Calculated properties

magnesium metasilicate post-perovskite [Cmcm, No. 63], -1% biaxial strain in the (001) plane / SCAN+rVV10 / calculated band gap E$_{g}$ 6.17 eV; vs observed: unstrained MgSiO3 (enstatite, Pbca): band gap = 8.8 eV (300 K, normal-incidence specular reflectance)
rhombohedral carbon ditelluride (CTe$_{2}$) [R$\bar{3}$c, No. 167] / MACE-MPA-0+D3(BJ) (machine-learned potential) (remark: doubtful: it relaxed to a cell whose proportions differ from the given one's by over 8%) / heat of formation 1.19 eV atom⁻¹
orthorhombic ordered YSc$_{0.5}$In$_{0.5}$N$_{2}$ [Pmmm, No. 47] / EV93 / hole conductivity effective mass (directional harmonic mean) 0.379 mₑ
HfZrPdS6 [P1] / HSE06+D3 / calculated band gap E$_{g}$ 1.57 eV
rhombohedral Au$_{4}$AgCuAl$_{2}$ [R$\bar{3}$m, No. 166] / AM05 (remark: doubtful: it includes the strain energy of another functional's geometry) / heat of formation -0.27 eV atom⁻¹
cubic cobalt mononitride (CoN) [F$\bar{4}$3m, No. 216], +1% biaxial strain in the (110) plane / rSCAN / near-Fermi-level density of states (DOS, window half-width ≈ 0.2 eV) 0.724 states/eV per atom / mean Fermi speed 4.925 10⁵ m/s
rhombohedral TiCu$_{2}$Al$_{4}$ [R$\bar{3}$m, No. 166] / TM (remark: doubtful: it includes the strain energy of another functional's geometry) / heat of formation -0.23 eV atom⁻¹
trigonal In$_{2}$Pb$_{7}$ [P$\bar{3}$1m, No. 162] / SevenNet-0 (machine-learned potential) / heat of formation 0.00 eV atom⁻¹